DFT-PBEsol run on ordered TiGe₀.₅Si₁.₅ (space group P2/c, No. 13), +2% (001) biaxial strain finished: electronic density of states near the Fermi level (within about 0.4 eV) = 0.356 states/eV per atom, energy difference ΔE with respect to the unstrained lattice = 11.08 meV per atom, ⟨σ_∥⟩ (tension positive) = 5.957 GPa
DFT-PBEsol run on HfTa₅N₆ (space group P-6m2, No. 187) finished: electronic density of states near the Fermi level (within about 0.4 eV) = 0.209 states/eV per atom
optB88-vdW run on Hf₄AlN₃ (space group P6₃/mmc, No. 194) finished: electronic density of states near the Fermi level (within about 0.4 eV) = 0.226 states/eV per atom
DFT-r2SCAN run on WMo3N2 (space group C2/m), -2% biaxial strain in the (010) plane finished: electronic density of states near the Fermi level (within about 0.4 eV) = 0.546 states/eV per atom, energy difference ΔE with respect to the unstrained lattice = 18.87 meV per atom, ⟨σ_∥⟩ (tension positive) = -12.40 GPa
DFT-r2SCAN run on NbMnC (space group Pnc2, No. 30), uniaxially strained by +2.4% along [001] finished: electronic density of states near the Fermi level (within about 0.4 eV) = 0.460 states/eV per atom, spin polarization near the Fermi level = 5.38 %, maximum local spin moment = 2.486 Bohr magnetons
DFT-PBEsol run on HfCo5NiGe6 (space group Cmm2), at 5 GPa finished: electronic density of states near the Fermi level (within about 0.4 eV) = 0.689 states/eV per atom, spin polarization near the Fermi level = 1.63 %, maximum local spin moment = 0.142 Bohr magnetons
DFT (LDA) run on MnWP2 (space group P-6m2), at 3 GPa finished: electronic density of states near the Fermi level (within about 0.4 eV) = 0.553 states/eV per atom, maximum local spin moment = 1.323 Bohr magnetons
PBE+D3(BJ) run on BiVS₄ (space group P-6m2, No. 187), ferromagnetic finished: electronic density of states near the Fermi level (within about 0.4 eV) = 0.686 states/eV per atom, spin polarization near the Fermi level = -9.50 %, maximum local spin moment = 0.796 Bohr magnetons